DFT-r2SCAN predicts that tetragonal NaO3P (I41/a, tetragonal) has a net magnetic moment μ of 0.00 Bohr magnetons per atom. DFT-r2SCAN predicts that tetragonal Co4Rh5Zn (P4/mmm, tetragonal) has a net magnetic moment μ of 1.28 Bohr magnetons per atom.